| Crystal | Symmetry | Case | Theory | Remark | Result |
|---|---|---|---|---|---|
| SrAg2As2 | P4/nmm, #129 | (100)-oriented surface, t_film = 6.6 Å | PBEsol | - | density of states within about 0.2 eV of the Fermi energy 0.487 states/eV per atom |
| MoWSSe3 | P3m1, #156 | neutral sulfur antisite on the tungsten site, 24-atom supercell | LDA | doubtful: the moment doesn't fit the electron count, so bands are partly filled on this k-mesh | net μ_spin per cell 0.725 μ_B; largest atomic spin magnetic moment 0.068 μ_B |
| Al3NPAs | P3m1, #156 | (11-20)-oriented surface, t_film = 7.3 Å | WC | - | calculated band-gap energy 1.3 eV |
| TaPbSe2 | P-6m2, #187 | (11-20)-oriented surface, t_film = 3.5 Å | PBE | - | surface energy per unit area 0.7 J/m^2 |
| C54 TiSi2 | Fddd, #70 | (100)-oriented surface, t_film = 3.6 Å | optB88-vdW | - | density of states within about 0.2 eV of the Fermi energy 0.679 states/eV per atom |
| Ga3Al4PAs6 | Cm, #8 | neutral arsenic antisite on the aluminum site (site 1 of 4), 42-atom supercell | PBEsol+D3(BJ) | - | net μ_spin per cell 0.001 μ_B; largest atomic spin magnetic moment 0.000 μ_B |
| Pb4Zn2SeTe5 | Pm, #6 | phosphorus dopant on a tellurium site (site 4 of 5), 20% P doping | PBE | - | cell parameter a 7.565 Å; lattice parameter b 4.399 Å; unit cell dimension c 11.93 Å; average of the 4 shortest interatomic distances from the doping site 2.868 Å; relative variation of the volume per atom -6.345 % |
| ordered SnS0.5Se1.5 | P3m1, #156 | neutral sulfur antisite on the tin site (next to 6 Se), supercell size: 24 atoms, reference: pure elements | SevenNet-0+D3(BJ) (machine-learned potential) | - | ΔEf 2.1 eV |